{"compound": "HoGa3", "space_group": "R-3m", "method": "DFT (r2SCAN)", "bulk modulus [GPa]": 78}
{"compound": "RbAu2", "space_group": "P6/mmm", "method": "DFT (r2SCAN)", "bulk modulus [GPa]": 34}
{"compound": "Pd2CuAuBe", "space_group": "P4/nmm, no. 129", "method": "DFT (r2SCAN)", "bulk modulus [GPa]": 172}
{"compound": "Mg2Ti2NbN5", "space_group": "I41/a", "method": "DFT (r2SCAN)", "bulk modulus [GPa]": 244}
{"compound": "antiperovskite Ni3CuN", "method": "DFT (PBE)", "bulk modulus [GPa]": 201}
{"compound": "Li2Be3GeN4", "space_group": "P-3m1, no. 164", "method": "DFT (r2SCAN)", "bulk modulus [GPa]": 128}
{"compound": "ErMgSn", "space_group": "I4/mmm, no. 139", "method": "DFT (PBE)", "bulk modulus [GPa]": 59}
{"compound": "Cr5Si3B", "space_group": "P6_3/mcm, no. 193", "method": "DFT (PBE)", "bulk modulus [GPa]": 208}